DFT results

compound  space group  functional  absorption cross section per particle volume (C_abs/V) for a small sphere immersed in water, 400 to 700 nm [μm²/μm³]  absorption cross section per particle volume (C_abs/V) for a small sphere immersed in water, 700 to 1350 nm [μm²/μm³]
C11b HfPd2  -  r2SCAN  12  9.0
ScHfNi2Al4  Amm2  r2SCAN  16  3.9
hexagonal BaRhO3  P6_3/mmc  r2SCAN  3.2  8.7
monoclinic V4W5Mo4  C2/m  r2SCAN  10  4.0